Computed values

PET-OMat-S (machine-learned potential) run on Cu2MoCl6 in R-3, sheet, 1 layer (remark: doubtful: it includes the strain energy of another functional's geometry) finished: energy of formation = -0.9 eV per atom
HSE06 run on ScCoTiSi2 in C2/m finished: density of states within about 0.4 eV of the Fermi level = 0.333 states/eV per atom